## beta-Si3N4, rhenium incorporated on the silicon sublattice, in the q = -1 charge state
r2SCAN meta-GGA results
remark: such values missed their lab check
initial-state N 1s binding-energy shift from the perfect crystal (one atom 1.9 Å from the defect's centre): -0.55 eV
initial-state N 1s binding-energy shift from the perfect crystal (mean over 2 atoms 2.0 Å from the defect's centre): -1.25 eV
initial-state N 1s binding-energy shift from the perfect crystal (one atom 2.1 Å from the defect's centre): -0.98 eV
initial-state N 1s binding-energy shift from the perfect crystal (one atom 2.5 Å from the defect's centre): 0.35 eV
initial-state N 1s binding-energy shift from the perfect crystal (one atom 3.3 Å from the defect's centre, the lower in value of 2 sorts there): -0.53 eV
initial-state N 1s binding-energy shift from the perfect crystal (mean over 2 atoms 3.3 Å from the defect's centre, the higher in value of 2 sorts there): -0.28 eV